| Crystal | Symmetry | Case | Functional | Density of states within about 0.4 eV of the Fermi energy [states/eV per atom] |
|---|---|---|---|---|
| β-MoGe2 | I4/mmm | Sn substituting for Ge, 1 in 18 | HSE06 | 0.110 |
| As3MoTa | No. 12 | - | PBEsol | 0.447 |